Simulation summary

| compound | symmetry | system | functional | remark | result |
|---|---|---|---|---|---|
| a Si dangling bond (backed by three O) near the interface of SiO2 on Si(001) (model 2) | - | 2.6 Å into the amorphous SiO2 from interface 1, total charge 0, reaction: Si-H → bare Si + H on a nearby anion | r²SCAN + transition-state theory with a kT/h prefactor | one path at one site in one model; the products have a lower arrangement; the same calculation in HSE06 missed its lab check | log10 of the zero-point-corrected reverse rate per second (at 125 °C) 5.2; log10 of the zero-point-corrected reverse rate per second (at 400 °C) 8.6 |
| gas-phase reaction In(NiPr2)3 → In(NHiPr)(NiPr2)2 + propene | - | - | transition-state theory on ωB97M(2)//PBE0-D3(BJ) | not checked against measurements | log10 of the high-pressure rate constant in s⁻¹ (200 °C) -14.2; log10 of the high-pressure rate constant in s⁻¹ (300 °C) -9.4; log10 of the high-pressure rate constant in s⁻¹ (400 °C) -6.0 |
| wurtzite Al0.75Sc0.25N with Lu on 4.17% of the cation sites | - | stress-free, one quasi-random Al34Sc12Lu2N48 cell, single domain | r2SCAN | not checked against measurements | piezoelectric constant e33 2.19 C/m²; piezoelectric constant e31 -0.69 C/m²; piezoelectric constant e15 -0.26 C/m²; piezoelectric constant e31,f of a clamped film -1.85 C/m² |
| OH-terminated α-cristobalite SiO₂(101), 4.9 single SiOH/nm² | - | reaction O-SiHCl2* + H2O + H2O → O-SiHCl(OH)* + HCl + H2O (co-reactant's ligand exchange; following O-H* + SiHCl3 → O-SiHCl2* + HCl; the grafted Si is bonded to one O of the surface), A = 1.63 nm² per surface cell | rev-vdW-DF2//r²SCAN+rVV10 | r2SCAN+rVV10 missed its lab check on barriers; a higher saddle may lie on the way | activation barrier (from the adsorbed state) 0.62 eV; transition-state energy (relative to the separated reactants) -0.60 eV; reverse barrier (from the adsorbed products) 0.55 eV; overall barrier (largest rise from any state to a later one, desorption included) 0.89 eV |
| fluorinated α-Al₂O₃ (0001) surface with an F coverage of 10.2 nm⁻² | - | reaction Al* + 3 F* + 2 HI(g) → Al vacancy + AlFI2(g) + 2 HF(g) at a top Al atom (originally bonded to 3 F and 3 O), rebuilt surface structure, A_cell = 1.37 nm² | ωB97M-V//r²SCAN+rVV10 | r2SCAN+rVV10 missed its lab check on which materials etch; the starting site has a lower form; the surface has many rebuilt forms, and lower ones may exist | overall reaction energy per atom removed 5.23 eV |
| Si-H cleavage by HF₂⁻(aq) in Si(SiH₃)F₂-H (cluster model for Si) | - | microsolvated by 3 extra waters, 1 mol/L etchant, associative route | ωB97M-V/SMD//B3LYP-D4 | this method missed its lab check | electronic energy of the reactant complex relative to the separated reactants -36.3 kJ/mol; electronic energy of the first transition state relative to the separated reactants (Si-F forms) -38.6 kJ/mol; electronic energy of the first intermediate relative to the separated reactants (adduct) -71.4 kJ/mol; electronic energy of the second transition state relative to the separated reactants (Si-F forms and H transfer) -38.9 kJ/mol; electronic energy of the second intermediate relative to the separated reactants (adduct) -50.7 kJ/mol; electronic energy of the third transition state relative to the separated reactants (Si-H breaks and H transfer) -31.1 kJ/mol |
| monoclinic HfO₂(001) film on an amorphous SiO₂ substrate | - | O atom (bonded to 1 Si at 1.61 Å and 2 Hf at 2.25 to 2.31 Å; 4.6 Å from the defect's centre; 0.2 Å into the monoclinic HfO2 from the interface) at an O vacancy with 2 La in place of 2 Hf beside it (charge -1; spin moment 1 μB; 0.9 Å into the monoclinic HfO2 from the interface) in a stack | PBEsol ΔSCF on HSE06 geometries | atoms' shifts narrowly missed their lab check; one small model of the interface; the mean of any spin-split line; includes a wider rearrangement of the stack | core-level O 1s binding-energy shift (relative to the mean line inside the monoclinic HfO2 without the defect) 0.30 eV |
| 3-hexyne adsorbed on hydroxylated monoclinic HfO2(-111), with 2.3 terminal OH and 2.3 bridging OH per nm² | - | molecularly adsorbed at 0.76 per nm² | r²SCAN+rVV10 | - | shortest bond from adsorbate H to surface Hf 2.76 Å |
| InGaZnO4 | P2/m | interstitial F next to interstitial F, Ga and Zn ordered in rows, charge -1, spin 1/2, about Cs symmetry | DD-PBE0 on HSE06 geometries | this charge is never the stable one | net spin on all the F atoms 0.00 electrons; net spin on all the Ga atoms -0.01 electrons; net spin on all the In atoms 0.00 electrons; net spin on all the O atoms 1.00 electrons; net spin on all the Zn atoms 0.01 electrons |
| peroxy linkage formed by self-trapped holes (charge state +2) in an amorphous oxide of Ga and Zn in the atomic ratio 1:1 | - | on atoms within a few Å of an O site at the top of the valence band, originally bonded to Zn at 1.86 Å, Ga at 1.97 Å, Zn at 2.01 Å, Zn at 2.01 Å | HSE06 | a learned potential made the glass; not checked against measurements, and a related check on crystals missed; a single hole may be bound too weakly; one site in one model | effective correlation energy U -0.59 eV |
| clean W(110) surface | - | reaction HfCp(OMe)3 → Hf(C5H5)(OMe)2* + OMe* (HfCp(OMe)3 = (cyclopentadienyl)trimethoxohafnium) at a full inhibitor layer of acetic acid (bound by AcOH → C2H3O2* + ½ H2; 7.4 per nm²), less one molecule per cell,, A = 1.48 nm² per cell | r²SCAN+rVV10 | not checked against measurements; from a constrained structure, not a true saddle; the inhibitors move aside, over an unknown barrier | transition-state energy (relative to the separated reactants) 3.04 eV; activation barrier (from the adsorbed state) 3.47 eV; shift of the transition-state energy by the inhibitor (inhibited less uninhibited surface, each at its best site) 6.34 eV |
| amorphous MoO₃ with an OH density of 4.1 nm⁻², as a model of native Mo oxide | - | reaction O-H* + Ru(chd)(CO)3 → O-Ru(CO)3(chd·H)* (Ru(chd)(CO)3 = tricarbonyl(1,3-cyclohexadiene)ruthenium), A = 1.46 nm² per cell | HSE06-D3(BJ)//r²SCAN+rVV10 | not checked against measurements; one patch of a glass that a learned potential made | reaction energy (from the separated reactants to the adsorbed products) -1.14 eV |
| amorphous Ga₂O₃ | - | O atom (bonded to 4 Ga; to 3 Ga without the defect; 3.08 Å from the defect) at an O vacancy (charge 0; the missing O was bonded to 4 Ga; nearest metals Ga at 1.4 Å, Ga at 2.0 Å, Ga at 2.1 Å, Ga at 2.2 Å and Ga at 3.4 Å) | LAK on r²SCAN geometries | such values missed their lab check; a learned potential made the glass | quadrupole coupling C_Q of ¹⁷O 3.83 MHz |
| reaction Mo((CH3)3CN)2(N(CH3)2)2* → Mo((CH3)3CN)(N(CH3)2)2* + (CH3)3CN* on Mo(110) precovered with 4.6 H per nm² | - | in-plane cell area 1.75 nm² | harmonic transition-state theory on rev-vdW-DF2 | this method missed its lab check on clean surfaces' barriers; may be too fast, as any rise to the separated fragments isn't counted | log10 of the forward rate constant in s⁻¹ (200 °C) 7.9; log10 of the forward rate constant in s⁻¹ (300 °C) 8.9; log10 of the forward rate constant in s⁻¹ (400 °C) 9.6; log10 of the reaction probability per collision from the gas (300 °C, if the layer doesn't block it) 0.0 |
| acetone adsorbed on Si(100)-(2×1), with one Cl on each dimer atom | - | molecularly adsorbed at 0.85 per nm² | ωB97M-V//r²SCAN+rVV10 | not checked against measurements; at best metastable, as a reacted form is lower in r2SCAN+rVV10 | adsorption energy (negative if bound) -0.28 eV |
| the reaction SiH2Cl2* → SiHCl2* + H* on Si-terminated NiSi2(111) | - | - | RPBE//rev-vdW-DF2 | not checked against measurements | reaction energy (each species adsorbed separately) -0.63 eV |
| Al₃Ti | I4/mmm | Al on Ti's site paired with one Ti vacancy, D0_22 structure | r²SCAN + transition-state theory with r²SCAN vibrations | this method missed its lab check on diffusion in compounds | log10 of the defect's own diffusion coefficient in cm²/s at 300 °C (in the basal plane) -29.9 |
| reaction Ru(PF3)5(g) + 15 H2O(g) → Ru(s) + 15/2 O2(g) + 5 PH3(g) + 15 HF(g) | - | - | r²SCAN+rVV10//rev-vdW-DF2 | this method missed its lab check, putting depositions too far uphill | electronic reaction energy 47.76 eV; reaction free energy with each gas at 1 bar (200 °C) 37.78 eV; reaction free energy with each gas at 1 bar (300 °C) 36.09 eV; reaction free energy with each gas at 1 bar (400 °C) 34.40 eV |
| CoSi | P2₁3 | free-standing 1.1 nm thick (100) film, 20 atomic planes, Co/Si-terminated top and bottom, each cut 1.32 Å above the next Co/Si plane, 300 K, J ∥ lower-σ in-plane <100> axis | PBEsol on rescaled r²SCAN geometries | not checked against measurements; functionals differ widely on its moments | ballistic conductance per width (Fermi level shifted by -0.2 eV) 4.42 G₀/nm; ballistic conductance per width (Fermi level shifted by -0.1 eV) 5.06 G₀/nm; ballistic conductance per width (Fermi level shifted by +0.1 eV) 4.78 G₀/nm; ballistic conductance per width (Fermi level shifted by +0.2 eV) 6.03 G₀/nm |
| B2 YTl | - | geometry optimized at the r²SCAN level | PBEsol | - | product ρλ of resistivity and mean free path (constant mean free path) 18.6 ×10⁻¹⁶ Ω m² |
| the gas-phase dissociative ionization e⁻ + GeF3I → GeF3⁺ + I + 2 e⁻ | - | - | ωB97M-V//ωB97X-D3(BJ) | not checked against measurements | thermochemical threshold energy at 0 K 12.74 eV |
| one Sb atom on free-standing monolayer 1H-MoSe2 with one Mo vacancy | - | - | rev-vdW-DF2 on r²SCAN+rVV10 geometries | the same calculation in r2SCAN+rVV10 missed its lab check | binding energy (at its deepest site, against the free atom, positive if bound) 4.10 eV; energy relative to an adatom on the pristine sheet (at its deepest site) -3.75 eV |
| AlN | - | Ru incorporated on the Al sublattice (Ru_Al) | r²SCAN with HSE06 band edges | less sure for a partly filled d or f shell; an unsure finite-size correction; the host's gap may be too narrow | transition level above valence band (+3/+2) 0.31 eV; transition level below conduction band (+3/+2) 5.29 eV |
| rutile SnO₂ | - | pair made of an O-site vacancy and Al incorporated on the Sn sublattice (V_O–Al_Sn), lowest formation energy configuration for each q | r2SCAN | not checked against measurements | lowest principal value of the elastic dipole (positive if it expands the crystal) (charge +1, Fermi level at the valence band top) -20.1 eV; middle principal value of the elastic dipole (positive if it expands the crystal) (charge +1, Fermi level at the valence band top) -8.9 eV; highest principal value of the elastic dipole (positive if it expands the crystal) (charge +1, Fermi level at the valence band top) 3.3 eV |